First-principles data

Formula; Space group; Case; Functional; Remark; Result
gas-phase reaction CrCp2 + HF → CrCpF + CpH; -; -; transition-state theory on CCSD(T)//PBE0-D3(BJ); "not checked against measurements; a ground state's spin is unsure; the program warned about an electronic state; the products need a change of spin; the barrier from the reactants' complex may be much higher"; "log10 of the reaction frequency per molecule (s⁻¹) in 100 Pa of co-reactant at 200 °C -4.1; log10 of the reaction frequency per molecule (s⁻¹) in 100 Pa of co-reactant at 300 °C -2.8; log10 of the reaction frequency per molecule (s⁻¹) in 100 Pa of co-reactant at 400 °C -1.9"
neutral Ni atom interacting with a neutral Hf atom in vacuum; -; lowest state found, repulsive part of V(R), classical collision of moving Hf with stationary Ni, lab-frame projectile energy; scalar-relativistic r²SCAN; not checked against measurements; "nuclear contribution to the stopping cross section at 404 eV 589 eV Å²; nuclear contribution to the stopping cross section at 1212 eV 1170 eV Å²; nuclear contribution to the stopping cross section at 4041 eV 2320 eV Å²; nuclear contribution to the stopping cross section at 12123 eV 3910 eV Å²"
non-crystalline SiO₂ with 4.1 surface OH groups per square nanometer; -; "reaction O-[C3H9Si]* + Hf(NO3)4 → O-Hf(NO3)3* + [C3H9Si]NO3 at a full inhibitor layer of (dimethylamino)trimethylsilane (bound by SiMe3(NMe2) + H* → SiC3H9* + C2H7N; 2.8 per nm²), at a gas pressure of 10 Pa, in a 1.45 nm² simulation cell"; transition-state theory on optB88-vdW//r²SCAN+rVV10; "not checked against measurements; one patch of a glass that a learned potential made; the slab has a lower form; with estimated vibrations"; "Arrhenius activation energy referenced to the adsorbed state at 250 °C 1.97 eV; log10(k/s⁻¹) from the adsorbed state at 250 °C -7.4; log10 kr (reverse reaction, kr in s⁻¹) at 250 °C 5.5; log10 of the reaction probability per surface collision at 250 °C -17.2"
h-BN-like Ga₀.₇₅Sc₀.₂₅N with 2.08% Lu substitution on the cation sublattice, layers constrained to be planar; -; σ = 0, single SQS configuration, Ga₃₅Sc₁₂LuN₄₈; r²SCAN+rVV10; -; "crystal volume per cation-sublattice site 23.25 Å³; c-to-a ratio 1.333"
(Zn, Si) co-doped layered hexagonal GaN with 4.17% Zn and 4.17% Si on the cation sites, layers held flat; -; σ = 0, single SQS configuration, Ga₄₄Zn₂Si₂N₄₈; r²SCAN+rVV10; not checked against measurements; "a lattice parameter 3.293 Å; cell length c 4.690 Å"
alpha-Si3N4; P31c; interstitial Mg; DD-RSH-CAM; "a further charge may be stable; a lower state may be missing; this method missed its lab check"; "upper limit of the stable charge-state range 2 e; lowest stable charge state q 0.00 e"
CoAl; Pm-3m; free-standing 0.8 nm thick (110) film, 4 atomic layers, with 8.9 H atoms/nm² adsorbed in an ordered layer on the top face, 300 K, current along [1-10]; GGA-PBEsol; not checked against measurements; "ballistic conductance per unit width at E − EF = -0.2 eV 6.54 G₀/nm; ballistic conductance per unit width at E − EF = -0.1 eV 5.77 G₀/nm; ballistic conductance per unit width at E − EF = +0.1 eV 4.91 G₀/nm; ballistic conductance per unit width at E − EF = +0.2 eV 4.88 G₀/nm"
SrTiO₃ with an amorphous structure; -; reaction Ti-O + H2O → Ti-OH + H-O of one molecule with one Ti-O bond, single site chosen for a low-energy product: bond length 1.96 Å, Ti under attack bound to 5 O, departing O bound to 2 Ti and 1 Sr with angles of 103° and 121° to that bond; PBE0-D3(BJ) on r²SCAN+rVV10 geometries; "the same calculation in r2SCAN+rVV10 missed its lab check on reaction energies; a learned potential made the glass; other bonds change too; the search is unsure in glasses with a metal; the attacked bond doesn't fully break"; energy of reaction from the separated gas molecule and glass, negative when energetically favored -1.38 eV
polar orthorhombic (Pca21) HfO2 with Eu on 6.25% of the cation sites and compensating vacancies on 1.56% of the O sites; -; stress-free, one quasi-random Hf30Eu2O63 cell; HSE; -; "mean strain-clamped static permittivity, electronic plus ionic 21.3; static dielectric tensor component ε11 at fixed strain, with 1 along the long axis a 18.7; clamped static relative permittivity along b 22.5; polar-axis (c) static dielectric constant, strain-clamped 22.6"
gaseous ReOCl; -; name: chlorooxorhenium; ωB97X-D3(BJ); -; "harmonic normal-mode frequency no. 1 of 3 counted from the lowest 154 1/cm; harmonic normal-mode frequency no. 2 of 3 counted from the lowest 418 1/cm; harmonic normal-mode frequency no. 3 of 3 counted from the lowest 1094 1/cm"
Mo surface vacancy on bcc Mo(110); -; unreconstructed surface; RPBE + transition-state theory with r²SCAN vibrations; the same calculation in r2SCAN missed its lab check on pure metals' adatoms; "log10 of the defect diffusion coefficient along [001] in cm²/s at 300 °C -12.2; decimal logarithm of the thickness-weighted surface mass diffusivity δD in cm³/s at 100 °C, [001] direction -43.7; decimal logarithm of the thickness-weighted surface mass diffusivity δD in cm³/s at 300 °C, [001] direction -31.4; decimal logarithm of the thickness-weighted surface mass diffusivity δD in cm³/s at 400 °C, [001] direction -28.0"
the gas-phase dissociation SiCl3(OMe) → SiCl2(OMe) + Cl; -; -; B2GP-PLYP-D3(BJ)//ωB97X-D3(BJ); not checked against measurements; dissociation energy at 0 K 4.75 eV
thermal ALD of Al3Sc on Al/Sc-terminated Al3Sc(111) from ScCp3, then AlCl3, then H2; -; doses: 10 Pa for 2 s then 100 Pa for 10 s then 100 Pa for 10 s, with 5 s purges; a mean-field microkinetic model on optB88-vdW//rev-vdW-DF2 (worse than guessing on published processes); "this model missed its lab check; the precursor already loosens a ligand as it lands; the model has no sink for the precursor's carbon, so any that stays limits growth; saturation is unsure, as dense layers rebuild the surface; no growth of Al3Sc, with solid Sc4C3 favoured; that may be false, as this functional puts deposition too far uphill"; "net GPC (Al, 300 °C) -0.17 atoms/nm²; net GPC (Sc, 300 °C) -0.056 atoms/nm²"
amorphous In-Ga-Zn oxide (In:Ga:Zn = 1:3:2); -; "O atom (bonded to 3 Ga; 2.53 Å from the defect) at interstitial H (charge -1; as a hydroxyl; nearest metals Zn at 2.3 Å, Ga at 2.4 Å, Ga at 2.4 Å, In at 2.8 Å and In at 3.2 Å)"; r²SCAN; "not checked against measurements; a learned potential made the glass; metals trap two of the electrons, and in HSE06 such forms are almost never as stable as charge +1; includes a lasting rearrangement of the glass; without the cell's charged background, about 0.2 eV higher per unit of positive charge; with the core hole its sign may differ"; "O 1s binding energy shift without final-state effects, relative to the O average in the defect-free film 0.47 eV; initial-state chemical shift of the O 1s XPS binding energy from the same atom's defect-free value -0.07 eV"
reaction Rh(acac)* → Rh(CH3C(O)CHC(CH2)O)* + H* on Si-terminated MnP-type RhSi(011) (axes b < a < c); -; acac: acetylacetonate; optB88-vdW//rev-vdW-DF2; this method puts whole depositions too far uphill; reaction energy relative to isolated adsorbed species, without coadsorbate interactions 0.50 eV
gaseous CrS⁺; -; cation of: chromium monosulfide; ωB97M-V//ωB97X-D3(BJ); spin-contaminated; 2S+1 (ground state) 4